Computed values

Hg$_2$TeSe [P$\bar{4}$m2, #115] was studied in GGA-PBE, where its atomic volume equals 34 Å³ per atom.